Computed values

| Compound | System | Functional | Remark | ¹⁷O C_Q [MHz] |
|---|---|---|---|---|
| a-GaZnO (Ga:Zn = 5:1) | O atom (bonded to 3 Ga and 1 Zn at 1.85 to 2.45 Å), defect-free, quenched sample 3 | LAK on r2SCAN geometries | such values missed their lab check; a learned potential made the glass | 3.70 |
| a-InZnO (In:Zn = 1:2) | O atom (bonded to 2 In and 1 Zn; to 2 In and 2 Zn without the defect; 3.26 Å from the defect) at an O vacancy holding one H (charge -1; as H on metal; the missing O was bonded to 3 In and 2 Zn; nearest metals In at 1.8 Å, Zn at 2.1 Å, In at 2.3 Å, In at 2.8 Å and Zn at 2.9 Å) | HSE06 on r2SCAN geometries | such values missed their lab check; a learned potential made the glass; it may ionize in a larger cell; metals trap two of the electrons, and in HSE06 such forms are almost never as stable as charge +1 | 5.51 |